Within r²SCAN+rVV10, triclinic BaPtS6 [P-1, #2] is found to have a density of states effective mass for electrons of 2.9 m₀, an effective density of states in the conduction band at 300 K of 1.2e+20 cm^-3, an energy of the next conduction band above the lowest one of 0.56 eV, a hole mass of 1.3 m₀, a DOS effective mass m*_DOS (holes) of 4.1 m₀ and an effective density of states in the valence band at 300 K of 2.1e+20 cm^-3. orthorhombic Rb3U2O7 [Cmcm, #63] was studied in r²SCAN+U, where its density of states effective mass for electrons equals 31 m₀, its effective density of states in the conduction band at 300 K equals 4.4e+21 cm^-3, its energy of the next same-spin conduction band above the lowest conduction band equals 0.00 eV, its energy separation to the opposite-spin conduction band minimum equals 0.04 eV, its DOS effective mass m*_DOS (holes) equals 29 m₀ and its effective density of states in the valence band at 300 K equals 4e+21 cm^-3. CsPmCdTe3 [Cmcm] was studied in r²SCAN+rVV10, where its density of states effective mass for electrons equals 0.82 m₀, its effective density of states in the conduction band at 300 K equals 1.9e+19 cm^-3, its energy of the next conduction band above the lowest one equals 0.14 eV, its hole mass equals 0.50 m₀, its DOS effective mass m*_DOS (holes) equals 0.76 m₀ and its effective density of states in the valence band at 300 K equals 1.7e+19 cm^-3. Within r²SCAN+rVV10, tetragonal Tl2GeIBr3 [I4mm, #107] is found to have a density of states effective mass for electrons of 0.78 m₀, an effective density of states in the conduction band at 300 K of 1.7e+19 cm^-3, an energy of the next conduction band above the lowest one of 0.00 eV, a hole mass of 0.13 m₀, a DOS effective mass m*_DOS (holes) of 0.35 m₀ and an effective density of states in the valence band at 300 K of 5.3e+18 cm^-3. Within r²SCAN+rVV10, rhombohedral Li4PmTm3Te8 [R-3m, #166] is found to have a density of states effective mass for electrons of 0.93 m₀, an effective density of states in the conduction band at 300 K of 2.3e+19 cm^-3, an energy of the next conduction band above the lowest one of 0.00 eV, a hole mass of 0.58 m₀, a DOS effective mass m*_DOS (holes) of 1.8 m₀ and an effective density of states in the valence band at 300 K of 6.1e+19 cm^-3. Within r²SCAN, Na7H5O [Cmcm] is found to have a density of states effective mass for electrons of 1.4 m₀, an effective density of states in the conduction band at 300 K of 4.1e+19 cm^-3, an energy of the next conduction band above the lowest one of 0.23 eV, a hole mass of 2.4 m₀, a DOS effective mass m*_DOS (holes) of 9.7 m₀ and an effective density of states in the valence band at 300 K of 7.6e+20 cm^-3. Within r²SCAN+rVV10, monoclinic K2PbThS4 [P2/m, #10] is found to have a density of states effective mass for electrons of 1.3 m₀, an effective density of states in the conduction band at 300 K of 3.9e+19 cm^-3, an energy of the next conduction band above the lowest one of 0.47 eV, a hole mass of 0.79 m₀, a DOS effective mass m*_DOS (holes) of 0.95 m₀ and an effective density of states in the valence band at 300 K of 2.3e+19 cm^-3. Within r²SCAN+U+rVV10, trigonal Ni3O(OH)4 [P-3m1, #164] is found to have a density of states effective mass for electrons of 0.39 m₀, an effective density of states in the conduction band at 300 K of 6.2e+18 cm^-3, an energy of the next same-spin conduction band above the lowest conduction band of 0.16 eV, a hole mass of 3.0 m₀, a DOS effective mass m*_DOS (holes) of 4.3 m₀ and an effective density of states in the valence band at 300 K of 2.3e+20 cm^-3.